Calculated properties

Crystal & Space group & System & Functional & Conduction band minimum below the vacuum level [eV] \\
\hline
In$_{2}$NAs & P3m1 & (11$\bar{2}$0)-oriented surface, 5.8 Å slab & PBEsol & 4.64 \\
In$_{2}$NP & P3m1 & (11$\bar{2}$0)-oriented surface, 7.6 Å slab & PBEsol & 4.60 \\